First-principles data

* K2CrCl4F2 (C2/m): r2SCAN+U theoretical least direct gap 0.51 eV
* Co6NiRh (P-6m2): DFT (r2SCAN) largest atomic moment 1.98 μB, magnetisation 1.61 T, size of the spin polarisation at Fermi level 68 %, lead of parallel spins over the best other order 134 meV per magnetic atom
* γ-Na2BeF4 (Pnma): r2SCAN0 theoretical least direct gap 10.46 eV, density 2.58 g/cm³, energy above competing phases -32 meV/atom; vs measured: density 2.47 g/cm³ (orthorhombic, 298 K)
* CoTa8Te (P4/nmm, No. 129): r2SCAN+rVV10 largest atomic moment 1.63 μB, magnetisation 0.07 T, size of the spin polarisation at Fermi level 7 %, lead of parallel spins over the best other order 0.0 meV per magnetic atom
* Ag3Co2F7 (P1, No. 1): r2SCAN+U largest atomic moment 2.62 μB, magnetisation 0.00 T, lead of parallel spins over the best other order -6 meV per magnetic atom
* BrSb2Se (R-3m, No. 166): r2SCAN+rVV10 formation energy -0.32 eV per atom
* Au4BiCe (F-43m, No. 216): DFT (r2SCAN) density 14.36 g/cm³, energy above competing phases 46 meV/atom, cohesive energy 3.78 eV/atom, states at Fermi level 0.18 per eV per atom
* CoCsFeO4 (I-4, No. 82): r2SCAN+U formation energy -1.41 eV per atom
* Au2Cl6LiLu (P-1, No. 2): hybrid DFT (HSE06) theoretical band gap 3.48 eV
* RbNiFeF6 (Imma): r2SCAN+U theoretical least direct gap 2.41 eV
* GeO6Si2 (P32, No. 145): G₀W₀@r2SCAN least direct gap by G0W0 from r2SCAN 8.33 eV, excess of the least direct gap over the band gap by G0W0 from r2SCAN 0.00 eV
* KLi2Sb (Pmmn): hybrid DFT (HSE06) formation energy -0.66 eV per atom
* Bi3PtRhSb (Cm, No. 8): DFT (r2SCAN) formation energy -0.21 eV per atom
* NdMn6GaSn5 (P-6m2): DFT (r2SCAN) formation energy -0.20 eV per atom
* GeNi3Ta2 (P63/mmc, No. 194): DFT (r2SCAN) volume 13.2 Å³ per atom
* LuCuS2 (Cm): hybrid DFT (HSE06) theoretical band gap 2.52 eV
* Ca2TaN3 (Cmc21): DFT (PBE) formation energy -1.26 eV per atom
* Li4SiO4 (P-43m): DFT (r2SCAN) formation energy -2.37 eV per atom; vs measured: Li4SiO4 (P21/m): formation enthalpy -2.617 eV/atom (single crystal, 298 K)
* BrOsTh (P63/mmc, No. 194): r2SCAN+rVV10 magnetic moment 0.19 μB per atom
* Cs6FeMo2O10 (P1): r2SCAN+U volume 26.5 Å³ per atom
* LaCo12B6 (R-3m): DFT (r2SCAN) magnetic moment 0.50 μB per atom; vs measured: saturation moment per atom 0.285 μB (4 K, at 2 T)
* Hg6PtCl4 (C2/m): r2SCAN+rVV10 magnetic moment 0.00 μB per atom
* (C3H4N2)(C2N2S4) (P1, No. 1): r2SCAN+D3 density 1.59 g/cm³
* CsF6Mg2Rb (Fm-3m, No. 225): DFT (r2SCAN) formation energy -3.51 eV per atom
* F6FeSn2 (C2, No. 5): r2SCAN+U volume 16.3 Å³ per atom
* CaCo5 (P6/mmm): DFT (r2SCAN) magnetic moment 1.45 μB per atom
* SrLaCoO4 (C2/m): r2SCAN+U density 6.36 g/cm³, energy above competing phases -31 meV/atom
* FeMgO10Ti4 (Amm2, No. 38): r2SCAN+U volume 11.5 Å³ per atom
* Tl6MgO4 (R3): r2SCAN+rVV10 volume 21.0 Å³ per atom
* GaV7 (Im-3m, No. 229): DFT (PBE) formation energy -0.07 eV per atom
* MnNi2Sb2V (I-42d, No. 122): r2SCAN+rVV10 volume 16.8 Å³ per atom
* Ni3PdO4 (Pm-3m): r2SCAN+U magnetic moment 0.00 μB per atom